Simulation summary

Crystal	System	Method	Adsorbate net charge from Bader analysis [e]	ΔΦ_ads [eV]	Unsigned net spin moment of the adsorbate by Hirshfeld population analysis [Bohr magnetons]
H₂O on an otherwise clean Ni(100) surface	molecular adsorption, coverage 1.04 nm⁻²	r²SCAN+rVV10	0.02	-0.94	0.02